Q: What does SOGGA give for Ca2AuBi (space group Fm-3m, No. 225) (-2.25% isotropic strain within the (001) plane)?
A: The computed VBM–CBM gap is 0.00 eV.